splitting of GeCl<sub>3</sub>-OGeH<sub>3</sub> (GeO<sub>2</sub> model cluster) at the Ge–O bond by H<sub>2</sub>O<sub>2</sub> (its O–O bond remaining unbroken) under aqueous conditions, 3 additional explicit water molecules, 1 M etchant, associative mechanism
functional: ωB97M-V/SMD//B3LYP-D4
remark: this method missed its lab check; in ωB97M-V/SMD it lies below a neighboring minimum, so is no barrier from that side
ΔG(TS5) vs. separated reactants (H transfer, 25 °C): 51.7 kJ mol⁻¹
Gibbs energy of the sixth transition state relative to the separated reactants (H transfer, 25 °C): 48.4 kJ/mol

aqueous-phase scission of the silicon–oxygen bond in Si(OSiH<sub>3</sub>)F<sub>2</sub>-OSiH<sub>3</sub> (a molecular model for SiO<sub>2</sub>) by the H<sub>2</sub>PO<sub>4</sub>⁻ ion, 3 additional explicit water molecules, 1 M etchant, associative mechanism
functional: ωB97M-V/C-PCM//B3LYP-D4
remark: this method missed its lab check
Gibbs free energy of the fifth transition state (Si–O bond cleavage) relative to the separated reactants at 25 °C: 32.1 kJ mol⁻¹
Gibbs energy ΔG of the post-reactive complex relative to the reactants at infinite separation (25 °C): 14.6 kJ mol⁻¹

the aqueous oxidation of the Si-H bond of SiHF2-H by HO2⁻, 3 further explicit waters, etchant at 1 mol/L, multistep oxidation
functional: ωB97M-V/C-PCM//B3LYP-D4
remark: this method missed its lab check; probably too high, as this functional overestimates saddles with a long O-O bond
Gibbs energy of the fifth transition state relative to the separated reactants (H-O forms, Si-H breaks, O-O breaks and H transfer, 25 °C): 22.2 kJ/mol

splitting of Hf(OH)<sub>2</sub>F-OHf(OH)<sub>3</sub> (HfO<sub>2</sub> model cluster) at the Hf–O bond by H<sub>2</sub>O<sub>2</sub> (its O–O bond remaining unbroken) under aqueous conditions, explicit solvation by 3 further H2O, 1 mol dm⁻³ etchant, mechanism in which the metal first coordinates the new ligand
functional: r²SCAN-D4/SMD//B3LYP-D4
remark: this method missed its lab check; includes the metal's uptake of water; the metal may hold too few waters; forms with a further bridge, which can be much lower, were left out
Gibbs free energy of the fifth transition state (Hf–O bond cleavage) relative to the separated reactants at 25 °C: -71.8 kJ mol⁻¹
Gibbs energy ΔG of the post-reactive complex relative to the reactants at infinite separation (25 °C): -76.9 kJ mol⁻¹

Si-N hydrolysis in Si(NH<sub>2</sub>)<sub>3</sub>-NHSiH<sub>3</sub> (SiN cluster model, aqueous, ethylenediamine-assisted), 3 additional explicit water molecules, 1 M etchant, associative mechanism
functional: LC-ωPBE-D3(BJ)/SMD//B3LYP-D4
remark: this method missed its lab check; in ωB97M-V/SMD it lies below a neighboring minimum, so is no barrier from that side
ΔG(TS5) vs. separated reactants (H transfer, 25 °C): 34.5 kJ mol⁻¹

aqueous cleavage of the Si-N bond of SiF3-NHSiH3 (a cluster model of silicon nitride) by acetic acid, 3 additional explicit water molecules, 1 M etchant, associative mechanism
functional: r²SCAN-D4/SMD//B3LYP-D4
remark: this method missed its lab check
Gibbs free energy of the fifth transition state (Si–N bond cleavage) relative to the separated reactants at 25 °C: 13.1 kJ mol⁻¹
Gibbs energy ΔG of the post-reactive complex relative to the reactants at infinite separation (25 °C): -30.8 kJ mol⁻¹